With r2SCAN+rVV10, we obtain for the reaction In-O + HBr → In-Br + H-O of one molecule with one In-O bond in amorphous-phase In₂O₃ (pristine state, typical 2.24 Å bond, attacked In [6 O], leaving O [4 In, 90°, 110° and 167° to the bond]) (remark: a learned potential made the glass) an atoms-in-molecules (AIM) charge on the In undergoing attack of 1.90 e and an AIM charge on the departing oxygen atom of -1.32 e.